First-principles data

Q: What does r²SCAN give for La3NiGa5 (P-62m)?
A: The perceptual lightness L* is 81, the CIELAB a* is 2, the CIELAB b* (+ yellow, − blue) is 1 and the metric chroma C*ab is 2.

Task: estimate the r²SCAN result for intermetallic LaRuSn2 (Cmcm, #63).
Answer: closest Ru–Sn contact distance 2.55 Å and closest La–Sn contact distance 3.45 Å

Q: What does r²SCAN give for intermetallic Zr6TiPd (I4/mmm, #139)?
A: The log-log slope of magnetic moment versus volume is 1.23 and the B is 99.6 GPa.

Q: What does r²SCAN give for Mg2HfRh5B2 (magnesium hafnium rhodium boride) (P4/mbm, #127)?
A: The N(EF) is 0.23 per eV per atom.

Q: What does r2SCAN+rVV10 shifted to the HSE06 gap give for C12H9N2O5PV (P21/m)?
A: The direct absorption edge (α = 1 μm⁻¹) is 3.01 eV, the calculated optical absorption onset relative to Eg is 0.06 eV, the direct absorption edge (α = 10 μm⁻¹) is 4.52 eV, the α at 589 nm (direct transitions only) is 0.00 per μm and the ideal solar cell efficiency for a 0.5 μm thick absorber with direct absorption only is 4.2 %.

Task: estimate the r2SCAN+U+rVV10 shifted to the HSE06 gap result for TlAuVCl6 (P1).
Answer: long-wavelength refractive index 2.23, ε_inf 4.99, index of refraction n for 589 nm light 2.27, Δn(λ → ∞) 0.353, birefringence at a wavelength of 589 nm 0.411 and direct absorption edge (α = 1 μm⁻¹) 1.81 eV

Q: What does HSE give for BaSr2S3 (Immm)?
A: The calculated minimum direct energy gap is 3.48 eV and the calculated band gap with SOC is 3.24 eV.

Task: estimate the r²SCAN result for intermetallic Zr2Co2Pd (P4/mbm, #127).
Answer: bare conduction-electron plasma energy Ep 2.65 eV, lowest plasmon energy ħω_pl 14.73 eV, solar absorptance of an opaque sample 41 %, daylight transmittance of a 10 nm film 18 %, width of the energy range where the principal components of Re ε differ in sign 0.00 eV and average interband dielectric loss factor ε″ over the 800–2500 nm band 42

Q: What does r2SCAN+rVV10 give for Cs2PdAs2 (cesium palladium arsenide) (Cmcm, #63)?
A: The calculated band gap Eg is 0.98 eV.

Task: estimate the r²SCAN result for ytterbium ruthenate pyrochlore.
Answer: bare conduction-electron plasma energy Ep 0.79 eV, solar absorptance of an opaque sample 75 %, daylight transmittance of a 10 nm film 62 % and average interband dielectric loss factor ε″ over the 800–2500 nm band 4.1

Task: estimate the r2SCAN+rVV10 shifted to the HSE06 gap result for Li3IBr2 (Cc).
Answer: direct absorption edge (α = 1 μm⁻¹) 5.65 eV, calculated optical absorption onset relative to Eg 0.11 eV, direct absorption edge (α = 10 μm⁻¹) 6.32 eV, α at 589 nm (direct transitions only) 0.00 per μm and ideal solar cell efficiency for a 0.5 μm thick absorber with direct absorption only 0.0 %

Q: What does r²SCAN give for VNiRuGa (F-43m)?
A: The site-projected magnetic moment of V is 1.00 Bohr magnetons, the site-projected magnetic moment of Ni is 0.85 Bohr magnetons and the site-projected magnetic moment of Ru is 0.10 Bohr magnetons.